Simulation summary

[transition-state theory on rev-vdW-DF2//r2SCAN+rVV10 (no better than guessing on published processes)] clean tungsten (110) versus OH-terminated amorphous HfO2 (6.7 OH/nm²), initial uptake of tetrakis(dimethylamido)hafnium after the inhibitor chlorotrimethylsilane (100 Pa; a layer with a one-molecule gap in each cell wherever it stays), precursor partial pressure 10 Pa (remark: this method missed its lab check on sticking probabilities; first steps on ideal surfaces, not a film's selectivity; one patch of a glass that a learned potential made; this approach missed its lab check on selectivity; uptake on HfO2 is rough; uptake on W(110) may be too high): log10(R_W(110)/R_HfO2) for uptake at 150 °C = 0.0, log10(R_W(110)/R_HfO2) for uptake at 250 °C = 0.0